Computed values

## monoclinic SrCoS2O8 [C2/m]
GGA-PBEsol results
lowest optical phonon frequency at Γ (imaginary shown as negative): -54.04 cm^-1